HSE06 on r²SCAN+rVV10 geometries run on polar orthorhombic (Pca21) HfO2 with Si on 3.12% of the cation sites and Ti on 3.12% of the cation sites, stress-free, one quasi-random Hf30SiTiO64 cell, uniform polarization reversal with the polar and spacer layers swapping roles (remark: not checked against measurements; may be too low, as this method's own top may lie elsewhere) finished: ΔE_sw (switching barrier) = 13.8 meV per formula unit
DFT (LDA) run on polar orthorhombic (Pca21) ZrO2 with Ce on 12.5% of the cation sites, (001) film at -2% biaxial strain, one quasi-random Zr28Ce4O64 cell, uniform polarization reversal through the tetragonal structure (remark: not checked against measurements) finished: ΔE_sw (switching barrier) = 16.1 meV per formula unit, energy of the polarization-reversed state with respect to the starting state, for a fixed dopant arrangement = 5.2 meV per formula unit, ferroelectric polarization P_s along c, half of the total reversal 2P_s = 52.7 μC/cm2
HSE06 on r²SCAN+rVV10 geometries run on Ga/La co-substituted wurtzite AlN with cation-site fractions of 8.33% Ga and 8.33% La, stress-free, one quasi-random Al40Ga4La4N48 cell, uniform polarization reversal through the layered hexagonal structure (remark: not checked against measurements) finished: ΔE_sw (switching barrier) = 296.4 meV per formula unit
HSE06 on r²SCAN+rVV10 geometries run on wurtzite-type AlN with yttrium substituted on 33.3% of the cation sites, (0001) film at -1% biaxial strain, one quasi-random Al32Y16N48 cell, lowest unconstrained path found for polarization reversal in 48 formula units (remark: not checked against measurements) finished: ΔE_sw (switching barrier) = 17.5 meV per formula unit
HSE06 on r²SCAN+rVV10 geometries run on Mg/W co-substituted wurtzite AlN with cation-site fractions of 12.5% Mg and 4.17% W, stress-free, one quasi-random Al40Mg6W2N48 cell, uniform polarization reversal through the layered hexagonal structure (remark: not checked against measurements) finished: ΔE_sw (switching barrier) = 135.9 meV per formula unit
DFT-r2SCAN run on wurtzite-type BeO with zinc substituted on 33.3% of the cation sites, stress-free, one quasi-random Be32Zn16O48 cell, uniform polarization reversal through the layered hexagonal structure (remark: not checked against measurements) finished: ΔE_sw (switching barrier) = 244.1 meV per formula unit, energy of the polarization-reversed state with respect to the starting state, for a fixed dopant arrangement = 1.3 meV per formula unit
DFT (LDA) run on titanium-doped ZrO2 in the polar Pca2_1 phase, Ti on 12.5% of cation sites, (001) film at 0% biaxial strain, one quasi-random Zr28Ti4O64 cell, uniform polarization reversal through the tetragonal structure (remark: not checked against measurements) finished: ΔE_sw (switching barrier) = 42.4 meV per formula unit, energy of the polarization-reversed state with respect to the starting state, for a fixed dopant arrangement = 2.6 meV per formula unit, ferroelectric polarization P_s along c, half of the total reversal 2P_s = 57.5 μC/cm2
HSE06 on r²SCAN+rVV10 geometries run on polar orthorhombic (Pca21) Hf0.5Zr0.5O2 with Y on 6.25% of the cation sites and W on 3.12% of the cation sites, stress-free, one quasi-random Zr15Hf14Y2WO64 cell, uniform polarization reversal with oxygen crossing the cation planes, through Pbcm (remark: not checked against measurements) finished: ΔE_sw (switching barrier) = 178.9 meV per formula unit
r²SCAN+rVV10 run on polar Pca2₁ ZrO2 with cation-site fractions of 6.25% Ca and 6.25% W, stress-free, one quasi-random Zr28Ca2W2O64 cell, uniform polarization reversal with oxygen crossing the cation planes, through Pbcm (remark: not checked against measurements) finished: ΔE_sw (switching barrier) = 118.5 meV per formula unit, energy of the polarization-reversed state with respect to the starting state, for a fixed dopant arrangement = 0.5 meV per formula unit, ferroelectric polarization P_s along c, half of the total reversal 2P_s = 67.2 μC/cm2
r²SCAN+rVV10 run on Mg/Hf co-substituted wurtzite AlN with cation-site fractions of 8.33% Mg and 8.33% Hf, (0001) film at -1% biaxial strain, one quasi-random Al40Mg4Hf4N48 cell, lowest unconstrained path found for polarization reversal in 48 formula units (remark: not checked against measurements) finished: ΔE_sw (switching barrier) = 88.5 meV per formula unit
DFT-r2SCAN run on vacancy-compensated Sc-doped Pca2₁ HfO2, Sc on 12.5% of cation sites and vacancies on 3.12% of O sites, (111) film at 0% biaxial strain, one quasi-random Hf28Sc4O62 cell, uniform polarization reversal with the polar and spacer layers swapping roles (remark: not checked against measurements; the band's highest image may be no saddle) finished: ΔE_sw (switching barrier) = 61.3 meV per formula unit
DFT-PBEsol run on wurtzite AlN with Zn on 8.33% of the cation sites and Zr on 8.33% of the cation sites, (0001) film at +1% biaxial strain, one quasi-random Al40Zn4Zr4N48 cell, lowest unconstrained path found for polarization reversal in 48 formula units (remark: not checked against measurements) finished: ΔE_sw (switching barrier) = 77.3 meV per formula unit